Calculated properties

| crystal | system | theory | remark | mean energy of the lowest Sb p level in the conduction band (above the valence band edge) [eV] | bottom of the lowest Sb p level in the conduction band (above the valence band edge) [eV] | top of the lowest Sb p level in the conduction band (above the valence band edge) [eV] | filling of the lowest Sb p level in the conduction band [%] | share on Sb of the lowest Sb p level in the conduction band [%] |
|---|---|---|---|---|---|---|---|---|
| ZnO (P63mc) with Sb on 2.78% of the Zn sites (1.2×10²¹ cm⁻³) | periodic array of neutral dopants, at the undoped r2SCAN lattice, site symmetry 3m, no spin-orbit coupling | HSE06 on r2SCAN geometries | not checked against measurements; another form is close in energy, and other methods may prefer it | 4.68 | 4.68 | 4.68 | 0.0 | 40 |